Calculated properties

Formula  Space group  Theory  Result
orthorhombic Sr5Ge2Te2  #64  r2SCAN+rVV10  electrons per atom (filled shells, Ge 4s) 1.7; band centre from the valence band top (filled shells, Ge 4s) -7.38 eV; electrons per atom (filled shells, Ge 4p) 4.1; band centre from the valence band top (filled shells, Ge 4p) -1.07 eV; electrons per atom (filled shells, Te 5s) 1.8; band centre from the valence band top (filled shells, Te 5s) -11.33 eV
orthorhombic MgIr6Al5  #71  r2SCAN  electrons per atom (filled shells, Ir 5d) 8.2; band centre from the Fermi level (filled shells, Ir 5d) -3.54 eV; electrons per atom (filled shells, Al 3p) 2.2; band centre from the Fermi level (filled shells, Al 3p) -5.03 eV
hexagonal Sc2Co3Pt  #194  r2SCAN  electrons per atom (filled shells, Sc 3d) 1.9; band centre from the Fermi level (filled shells, Sc 3d) -2.39 eV; electrons per atom (filled shells, Co 3d) 7.8; band centre from the Fermi level (filled shells, Co 3d) -2.44 eV; electrons per atom (filled shells, Pt 5d) 9.0; band centre from the Fermi level (filled shells, Pt 5d) -4.14 eV
tetragonal Rb4KF5  #87  r2SCAN  electrons per atom (filled shells, Rb 4p) 6.0; band centre from the valence band top (filled shells, Rb 4p) -7.33 eV; electrons per atom (filled shells, K 3p) 6.0; band centre from the valence band top (filled shells, K 3p) -10.01 eV; electrons per atom (filled shells, F 2p) 5.8; band centre from the valence band top (filled shells, F 2p) -0.32 eV
tetragonal Ca2InSnN  #123  r2SCAN  electrons per atom (filled shells, Sn 5p) 3.6; band centre from the Fermi level (filled shells, Sn 5p) -1.37 eV; electrons per atom (filled shells, N 2p) 4.5; band centre from the Fermi level (filled shells, N 2p) -2.36 eV
orthorhombic Li5MnH8  #65  r2SCAN  electrons per atom (filled shells, Mn 3d) 5.8; band centre from the valence band top (filled shells, Mn 3d) -2.55 eV; electrons per atom (filled shells, H 1s) 1.4; band centre from the valence band top (filled shells, H 1s) -3.73 eV
tetragonal AcAgF4  #123  r2SCAN  electrons per atom (filled shells, F 2p) 5.5; band centre from the valence band top (filled shells, F 2p) -3.45 eV
monoclinic CrCl3·6H2O  #15  r2SCAN+U+rVV10  electrons per atom (filled shells, Cl 3p) 5.6; band centre from the valence band top (filled shells, Cl 3p) -1.34 eV
Sc6Ga2CN  Fm-3m  r2SCAN  electrons per atom (filled shells, C 2p) 3.5; band centre from the Fermi level (filled shells, C 2p) -2.83 eV; electrons per atom (filled shells, N 2p) 4.3; band centre from the Fermi level (filled shells, N 2p) -4.52 eV
rhombohedral CuNbF6  #148  r2SCAN  electrons per atom (filled shells, Cu 3d) 9.7; band centre from the valence band top (filled shells, Cu 3d) -0.52 eV; electrons per atom (filled shells, Nb 4d) 2.3; band centre from the valence band top (filled shells, Nb 4d) -7.68 eV; electrons per atom (filled shells, F 2p) 5.5; band centre from the valence band top (filled shells, F 2p) -6.57 eV
monoclinic Bi2InS4F  #12  r2SCAN  electrons per atom (filled shells, Bi 6s) 1.9; band centre from the valence band top (filled shells, Bi 6s) -9.63 eV; electrons per atom (filled shells, Bi 6p) 1.9; band centre from the valence band top (filled shells, Bi 6p) -3.03 eV; electrons per atom (filled shells, In 5s) 0.9; band centre from the valence band top (filled shells, In 5s) -5.94 eV
tetragonal Ba2Ag3ZnIn4  #115  r2SCAN  electrons per atom (filled shells, Ba 5p) 6.0; band centre from the Fermi level (filled shells, Ba 5p) -13.75 eV; electrons per atom (filled shells, Ag 4d) 9.8; band centre from the Fermi level (filled shells, Ag 4d) -5.00 eV; electrons per atom (filled shells, Zn 3d) 10; band centre from the Fermi level (filled shells, Zn 3d) -7.33 eV